Simulation summary

At the HSE06 hybrid DFT level, Ag₆InSb (space group P-6m2, no. 187) shows a near-Fermi-level density of states (DOS, window half-width ≈ 0.2 eV) of 0.193 states/eV per atom.
At the DFT-LDA level, ordered Sn₀.₃₇₅Ge₀.₆₂₅ (space group P-4m2, no. 115) (under biaxial strain of +1.5% in the (110) plane) shows a near-Fermi-level density of states (DOS, window half-width ≈ 0.2 eV) of 0.087 states/eV per atom.